Task: estimate the LAK on r2SCAN geometries result for an O atom (neighbours Ga at 1.84 Å (which has 4 O), Zn at 2.03 Å (4 O), Ga at 2.11 Å (6 O), Zn at 2.26 Å (5 O); 2.31 Å from the defect) at interstitial H (charge 0; as H on metal; nearest metals Zn at 1.8 Å, Ga at 2.5 Å, Ga at 2.6 Å, Ga at 2.8 Å and Zn at 2.9 Å) in non-crystalline InGaZnO<sub>4</sub> (remark: a learned potential made the glass; the structure isn't a minimum in HSE06; this form is never the stable one in HSE06).
Answer: isotropic ¹⁷O hyperfine constant a<sub>iso</sub> -39.2 MHz, principal ¹⁷O HFCC (smallest in magnitude) -16.8 MHz, ¹⁷O hyperfine principal value (intermediate in magnitude) -17.0 MHz and principal value of A(¹⁷O) with the largest magnitude -83.9 MHz

Task: estimate the CCSD(T)//PBE0-D3(BJ) result for the gas-phase reaction Hdmpd → CH3C(CH3)CHCCH2 + CH3 (Hdmpd: 2,4-dimethyl-1,3-pentadiene, dmpd: 2,4-dimethylpentadienyl).
Answer: reaction enthalpy Δ<sub>r</sub>H at T = 298 K 366.7 kJ mol⁻¹

Task: estimate the r2SCAN+rVV10//rev-vdW-DF2 result for the reaction Ru(C2H5)Cp(CO)2* → RuCp(CO)2* + C2H5* on Ru(0001) precovered with 7.5 H per nm² (surface cell area 1.59 nm²) (remark: the same calculation in rev-vdW-DF2 missed its lab check on clean surfaces' barriers).
Answer: barrier height from the adsorbed reactant to the transition state 0.59 eV, E<sub>a</sub>,app (from the gas-phase reactant) -2.49 eV and coverage-induced shift of the transition-state energy from its clean-surface value, both relative to the gas phase 0.43 eV

Q: What does scalar-relativistic r2SCAN give for an isolated system of one neutral fluorine atom and one neutral thallium atom (for the lowest-energy unrestricted determinant found)?
A: The spin-squared expectation value ⟨S²⟩ at 1.2 Å is 0.00, the spin-squared expectation value ⟨S²⟩ at 1.3 Å is 0.00, the spin-squared expectation value ⟨S²⟩ at 1.4 Å is 0.00, the spin-squared expectation value ⟨S²⟩ at 1.5 Å is 0.00, the spin-squared expectation value ⟨S²⟩ at 1.6 Å is 0.00 and the spin-squared expectation value ⟨S²⟩ at 1.8 Å is 0.00.

Q: What does HSE06 give for the Σ3 (112)[1-10] symmetric tilt grain boundary in rock-salt MgO (remark: not checked against measurements)?
A: The W<sub>sep</sub> (work of separation) is 3.07 J/m^2.

Task: estimate the B3LYP-D4/C-PCM result for the first transition state for HF-assisted hydrolysis of the Si–N bond in the silicon nitride cluster model Si(OH)<sub>3</sub>-NHSiH<sub>3</sub> in aqueous solution (3 further explicit waters, etchant at 1 mol/L, associative path; at this point: Si-O forms).
Answer: distance between the central Si and the leaving N 1.881 Å, imaginary-mode frequency ν<sub>i</sub> (magnitude) 118 cm-1, silicon–oxygen separation along the forming bond 2.407 Å and bond angle between the attacking and departing groups 173 deg

Q: What does harmonic transition-state theory on optB88-vdW//rev-vdW-DF2 give for the reaction H2* → 2 H* on Mo/N-terminated β-Mo2N(001) (remark: the same calculation in rev-vdW-DF2 missed its lab check on barriers)?
A: The 200 °C forward rate constant, log10(k/s⁻¹) is 12.2, the 300 °C forward rate constant, log10(k/s⁻¹) is 12.4, the 400 °C forward rate constant, log10(k/s⁻¹) is 12.5, the log10 of the backward rate constant in site⁻¹ s⁻¹ at 300 °C and unit coverages is 8.8 and the log10 of the fraction of gas-phase collisions with the surface that lead to reaction at 300 °C is 0.0.

Q: What does r2SCAN give for N in an interstitial site of the Σ3 (111)[1-10] symmetrical tilt boundary in CsCl-structured RhAl (most stable interstitial segregation site, A = 0.61 nm² per solute atom) (remark: not checked against measurements)?
A: The segregation energy relative to an interstitial site in bulk RhAl (negative = favourable) is -1.28 eV.